First-principles data

Crystal; System; Functional; Remark; ΔE_seg referenced to the film's central layers (negative if exothermic) [eV per La]
substrate-free ZrO2 film 6 cation layers thick, cut parallel to the (101) plane of the tetragonal P42/nmc crystal; indexed on a 3.6 × 3.6 × 5.2 Å cell, with 2 H2O taken up on each face, doped with 1 La for Zr and 1 interstitial H per 45 Å² cell, dopants in the outermost cation layer; one-shot HSE06 on r2SCAN+rVV10 orbitals and geometries; "the same calculation in r2SCAN+rVV10 missed its lab check; includes a lasting rearrangement of the host"; -1.674